When triclinic K2InBiI4Br2 in P1 is calculated with rev-vdW-DF2 (remark: doubtful: it includes the strain energy of another functional's geometry), the alloy formation enthalpy from the R3 parent compounds K2InBiBr6 and K2InBiI6 is 3.877 meV per atom.